Computed values

rhombohedral SiSbTe3 (No. 148), ultrathin sheet, 2 ML by optPBE-vdW → CBM depth below vacuum 4.29 eV
Sr3BiS4 (I4/mmm), (100) surface, 15.0 Å film by MS0 (remark: doubtful) → work function 2.06 eV
tetragonal ScNbPd14 (No. 123), neutral vacant Pd site (site 5 of 5), 32-atom supercell, elemental reference states by OFR2 (remark: doubtful: it includes the strain energy of another functional's geometry) → E_f 1.71 eV
monoclinic MnPd10 (No. 12), (100) face, 13.4 Å thick by r²SCAN → γ_surf 1.80 J/m²
monoclinic Y2Sc2GeBiTe2 (No. 10) by BEEF-vdW → enthalpy of formation -1.00 eV per atom
orthorhombic ordered Sc0.6In0.2Ga0.2N (No. 44), (010) face, 9.0 Å thick by HISS → CBM depth below vacuum 2.18 eV
tetragonal BaMg2Si2 (No. 139), (100) face, 6.9 Å thick by GGA-PBEsol → work function 3.52 eV
triclinic In6AlP5Sb2 (No. 1), substitutional Ge impurity at the Sb site (site 1 of 2), sublattice concentration 1/4 by GGA-PBEsol (remark: doubtful) → energy of substitution 0.42 eV
trigonal NbMoSe3Te (No. 164), substitutional As impurity at the Se site (site 3 of 3), sublattice concentration 1/18 by r2SCAN+rVV10 → energy of substitution 1.43 eV
trigonal PoSbBr (No. 156), ultrathin sheet, layer number N = 1 by TPSS (remark: doubtful: it includes the strain energy of another functional's geometry) → enthalpy of formation -0.33 eV per atom
trigonal ordered Cd0.5Zn0.5Se0.875Te0.125 (No. 156) by optPBE-vdW → enthalpy of formation -0.60 eV per atom
tetragonal Zr4AuGe (No. 124), (101) face, 8.4 Å thick by HSEsol → work function 3.69 eV